Computed values

According to MACE-MPA-0 (machine-learned potential), Ag10ClI3P2S8 (Cm, monoclinic) has a formation energy from the elements of -0.24 eV per atom.
At the r2SCAN+D3(BJ)-ATM level, baddeleyite-type NOTa shows a formation energy from the elements of -2.21 eV per atom.
At the DFT-PBEsol level, a nanosheet of S5Se3Sn2Ta2 shows a formation energy from the elements of -0.64 eV per atom.
At the DFT-PBE level, LaNbO4 (I41/a, tetragonal) shows a formation energy from the elements of -3.17 eV per atom.
According to DFT (LDA), NRe3 (P-6m2, hexagonal) (remark: doubtful: it includes the strain energy of another functional's geometry) has a formation energy from the elements of -0.24 eV per atom.
At the DFT (LDA) level, a sheet of Zr2TiSe6 (C2/m) (1 layer) (remark: doubtful: it includes the strain energy of another functional's geometry) shows a formation energy from the elements of -1.20 eV per atom.
In experiments on AgInSe2 (I-42d), the formation enthalpy is -241.8 kJ/mol. According to DFT-PBEsol, AgInSe2 (P4/nmm, tetragonal) has a formation energy from the elements of -0.28 eV per atom.
According to r2SCAN+rVV10, Ti2Se2STe (P3m1) (remark: doubtful: it includes the strain energy of another functional's geometry) has a formation energy from the elements of -1.09 eV per atom.
According to DFT-r2SCAN, AsGaIn2P2 (Imm2, orthorhombic) (remark: doubtful: it includes the strain energy of another functional's geometry) has a formation energy from the elements of -0.40 eV per atom.
At the MACE-MPA-0+D3(BJ) (machine-learned potential) level, I6PbSn (R3, rhombohedral) shows a formation energy from the elements of -0.78 eV per atom.
At the DFT (LDA) level, MnW3Co2Ni2 (Fmm2) shows a formation energy from the elements of -0.02 eV per atom.
According to SevenNet-l3i5+D3(BJ) (machine-learned potential), WMo2S4Se2 (Cm) has a formation energy from the elements of -0.88 eV per atom.